Calculated properties

Formula	System	Method	Remark	Minimum log10 ratio of the uptake rate on Cu(111) to that on SiOCH at 150 °C	Minimum log10 ratio of the uptake rate on Cu(111) to that on SiOCH at 250 °C	Minimum log10 ratio of the uptake rate on Cu(111) to that on SiOCH at 350 °C	Upper bound of log_10(r_Cu(111)/r_SiOCH), r = uptake rate, at 150 °C	Upper bound of log_10(r_Cu(111)/r_SiOCH), r = uptake rate, at 250 °C	Upper bound of log_10(r_Cu(111)/r_SiOCH), r = uptake rate, at 350 °C
adsorbate-free Cu(111) against model SiOCH (methylated a-SiO2, 2.8 Si-bound CH3 and 1.4 OH per square nanometre)	initial uptake of bis(ethylcyclopentadienyl)ruthenium after the inhibitor hexamethyldisilazane (100 Pa; a full layer wherever it stays), precursor pressure of 10 Pa	transition-state theory on optB88-vdW//r2SCAN+rVV10 (no better than guessing on published processes)	r2SCAN+rVV10 missed its lab check on sticking probabilities; first steps on ideal surfaces, not a film's selectivity; one patch of a glass that a learned potential made; the limits are for a further step that takes 1 s or no time; the slab may have a lower form; this approach missed its lab check on selectivity; uptake on Cu(111) may be too high	20.2	15.5	12.3	25.2	18.9	15.1